DFT results

crystal	symmetry	system	functional	calculated band gap [eV]	experiment
Cs₈AgAu₃Bi₄	C2/m	-	PBE0	1.94	-
hcp Ca(0001) surface	-	9.6 Å thin film	HSE	0.00	bulk Ca (phase not stated): band gap = 0 eV (metallic, no gap)
PtCoRh₄Al₆	Amm2	-	GAM	0.00	-
RbAlF₂Cl₂	P4/mmm	-	GW (G0W0 from HSE06)	8.83	-
ScNiGa₂(001) surface	Cmcm	12.8 Å thin film	HSE	0.00	-
MnFe₂Ni₃(101) surface	P4/mmm	9.5 Å thin film	GGA-PBEsol	0.00	-
α2-Ti₃Al	-	-	HISS	0.00	band gap = 0 eV (metallic, no gap)
Sr₃Au₄Al₂(010) surface	C2/m	9.1 Å thin film	HISS	0.00	-